SnNiAuIn (P3m1, no. 156) | GGA-PBEsol | E_f: -0.2 eV atom⁻¹
VFeN2 (P-4m2) | GGA-PBE | E_f: -0.5 eV atom⁻¹